DFT results

| Crystal | Space group | Method | Result |
|---|---|---|---|
| LiOsAlSi | F-43m | PBE | formation energy -0.31 eV/atom |
| SrPdGe2As | I4mm | r2SCAN | density 6.58 g/cm³; energy above competing phases 83 meV/atom; cohesive energy 3.92 eV/atom; states at Fermi level 0.19 per eV per atom |